clean AlN(101̄0) slab, Al atom (bonded to 3 Cl, and to 2 N and Al of the surface) of intact adsorbed AlCl3, coverage 1.08 per nm²
functional: HSE06 ΔSCF on r2SCAN+rVV10 geometries
remark: its lab check passed, but had no case like this; at best metastable, as a reacted form is lower
aluminum 2p3/2 core-electron binding energy shift (ΔCEBE) from the same level in the substrate: 2.80 eV

W in #229, Ru on W's site at the 1/2⟨111⟩ screw dislocation, Burgers vector 1/2⟨111⟩, line along ⟨111⟩, one defect per 8.2 Å of line
functional: r2SCAN on PBEsol geometries
remark: this method missed its lab check
defect–dislocation binding energy, positive for attraction: 0.76 eV

beta-Si3N4 in P63/m, interstitial H, charge -1, Cs symmetry
functional: PBEsol at r2SCAN's lattice
average distance between the defect H atom and 2 neighboring Si atoms: 1.609 Å

hexagonal La2O3 in P-3m1, B migration by the vacancy mechanism, path: the lowest for long-range travel within one plane, on La's site, paired with a vacancy of La, charge -3
functional: DFT-HSE06
remark: a rival form or path lies close; not checked against measurements
ΔVm (> 0 if the migration barrier rises under compression): -1.6 Å3
rate of change of the diffusion barrier with equibiaxial tensile strain in the (001) plane: 222 meV/%
min. dE_m/dε over orientations (uniaxial stress ∥ [100], tensile ε > 0): 26 meV/%
maximum strain derivative of the migration barrier over orientations, uniaxial stress along [100] (tensile strain positive): 61 meV/%

CHCHC(CCH)CHC/Ru(101̄5)
functional: optB88-vdW//rev-vdW-DF2
remark: the same calculation in rev-vdW-DF2 missed its lab check
formation energy (reference species: CH₄(g), H₂(g)): 6.50 eV

amorphous In-Ga-Zn oxide (In:Ga:Zn = 4:2:3), O atom (bonded to 2 In and 2 Zn; 3.39 Å from the defect) at an O vacancy holding one H (charge +1; as H on metal; the missing O was bonded to 3 In and 1 Zn; nearest metals In at 1.9 Å, Zn at 2.0 Å, In at 2.5 Å, In at 3.1 Å and Zn at 3.5 Å)
functional: HSE06 on r2SCAN geometries
remark: such values missed their lab check; a learned potential made the glass
electric quadrupole coupling constant C_Q of the O-17 nucleus: -2.33 MHz

Mg–Pt pair (neutral atoms, isolated), lowest electronic state found, head-on collision, by centre-of-mass energy
functional: scalar-relativistic LDA
remark: not checked against measurements
r_min(E = 300 eV): 0.780 Å
r_min(E = 1000 eV): 0.552 Å
r_min(E = 3000 eV): 0.3821 Å

near-surface C out-diffusion in Mo(110), 1.8 C atoms/nm², from its most stable site up to 2.15 Å deep to that on the surface
functional: RPBE on rescaled rev-vdW-DF2 geometries
overall barrier height excluding zero-point energy: 0.98 eV

Σ7 (321)[-111] symmetric tilt grain boundary in rock-salt TiN
functional: DFT-PBEsol
remark: not checked against measurements
separation work: 3.08 J m-2

Nb₄V₂Si₅ in #72, r2SCAN structure, axes c < a < b
functional: HSE06 + Boltzmann transport with a constant mean free path
remark: not checked against measurements
three-axis average of the transverse orbital MR at a field-mean free path product of 100 T nm: 5.3 %
three-axis average of the transverse orbital MR at a field-mean free path product of 1000 T nm: 99 %
three-axis-averaged longitudinal orbital magnetoresistance at Bλ = 100 T·nm: 2.4 %
three-axis-averaged longitudinal orbital magnetoresistance at Bλ = 1000 T·nm: 28 %

amorphous In-Ga-Zn-O (In:Ga:Zn = 1:1:2), O atom (bonded to 1 Ga and 3 Zn; 3.28 Å from the defect) at interstitial H (charge -1; as H on metal; nearest metals Zn at 1.5 Å, In at 2.0 Å, In at 3.3 Å, Zn at 3.6 Å and In at 3.7 Å)
functional: HSE06 on r2SCAN geometries
remark: such values missed their lab check; a learned potential made the glass; usually not the lowest form at this charge; includes a lasting rearrangement of the glass
electric quadrupole coupling constant C_Q of the O-17 nucleus: 1.75 MHz

the reaction H2* + Cl* → HCl* + H* on Cu(111)
functional: harmonic transition-state theory on rev-vdW-DF2
remark: this method missed its lab check on barriers
log10 of the forward rate constant in site⁻¹ s⁻¹ at 200 °C and unit coverages: -0.1
log10 of the forward rate constant in site⁻¹ s⁻¹ at 300 °C and unit coverages: 1.6
log10 of the forward rate constant in site⁻¹ s⁻¹ at 400 °C and unit coverages: 2.8
lg(k_rev/s⁻¹) at 300 °C, site-normalised, unit coverages: 10.0